Calculated properties

[r2SCAN] ZrRhCu in No. 44: Zr 4d partial density of states at the Fermi level per eV per Zr atom = 0.48, Rh 4d partial density of states at the Fermi level per eV per Rh atom = 0.35, Cu 3d partial density of states at the Fermi level per eV per Cu atom = 0.031
[r2SCAN] Ca5Mg3 in No. 65: Ca 3d partial density of states at the Fermi level per eV per Ca atom = 0.91
[r2SCAN] Ni2FeSe4 in No. 12: Ni 3d partial density of states at the Fermi level per eV per Ni atom = 0.25, Fe 3d partial density of states at the Fermi level per eV per Fe atom = 0.83, Se 4p partial density of states at the Fermi level per eV per Se atom = 0.40
[r2SCAN] Rh2PtZn3 in No. 123: Rh 4d partial density of states at the Fermi level per eV per Rh atom = 0.62, Pt 5d partial density of states at the Fermi level per eV per Pt atom = 0.21, Zn 3d partial density of states at the Fermi level per eV per Zn atom = 0.015
[r2SCAN] Zr8C4O3 in No. 12: Zr 4d partial density of states at the Fermi level per eV per Zr atom = 0.52, C 2p partial density of states at the Fermi level per eV per C atom = 0.10, O 2p partial density of states at the Fermi level per eV per O atom = 0.076
[r2SCAN] Hf3RhIrCuAl3 in No. 174: Hf 5d partial density of states at the Fermi level per eV per Hf atom = 0.27, Rh 4d partial density of states at the Fermi level per eV per Rh atom = 0.28, Ir 5d partial density of states at the Fermi level per eV per Ir atom = 0.34, Cu 3d partial density of states at the Fermi level per eV per Cu atom = 0.042, Al 3p partial density of states at the Fermi level per eV per Al atom = 0.11
[r2SCAN+rVV10] Sn4AsTe2Se in No. 10: Sn 5s partial density of states at the Fermi level per eV per Sn atom = 0.15, Sn 5p partial density of states at the Fermi level per eV per Sn atom = 0.16, As 4s partial density of states at the Fermi level per eV per As atom = 0.023, As 4p partial density of states at the Fermi level per eV per As atom = 0.47, Te 5s partial density of states at the Fermi level per eV per Te atom = 0.016, Te 5p partial density of states at the Fermi level per eV per Te atom = 0.31
[r2SCAN] Ni5B2P in No. 140: Ni 3d partial density of states at the Fermi level per eV per Ni atom = 0.49, B 2p partial density of states at the Fermi level per eV per B atom = 0.26, P 3p partial density of states at the Fermi level per eV per P atom = 0.24